Computed values

monoclinic Hf5Nb3N8 (space group P2/m, No. 10); PBE; density of states within about 0.4 eV of the Fermi energy 0.319 states/eV per atom
WCu (space group P4/mmm), -3% biaxial strain in the (001) plane; PBE (remark: doubtful); strain-induced change in total energy 24.43 meV atom⁻¹; half-trace of the in-plane stress tensor (compression negative) -9.857 GPa